Simulation summary

PBEsol predicts that tetragonal Pd<sub>7</sub>Al (space group I4/mmm) (-1.6% biaxial strain in the (001) plane) (remark: doubtful) has a strain energy of 4.161 meV atom⁻¹.

HSE06 gives hexagonal ZrCo<sub>3</sub>B<sub>2</sub> (space group P6/mmm) a calculated band gap E<sub>g</sub> of 0.00 eV.